Pb8 S2 Se1 Te5 [P2/m] was studied in r2SCAN, where its ΔH_mix relative to Pb4SSe3 (R-3m) and Pb4STe3 (R-3m) equals 4.758 meV atom⁻¹.